Calculated properties

Compound & Space group & System & Method & Density of states within about 0.4 eV of the Fermi level [states/eV per atom] \\
\hline
La$_4$Au$_2$Ag$_3$ & P$\bar{3}$m1 & neutral Au on the La site (7-fold site), periodic cell with 36 atoms & AM05 & 0.747 \\
Ni$_2$Cu$_2$AlIn$_2$ & Amm2 & - & optPBE-vdW & 0.383 \\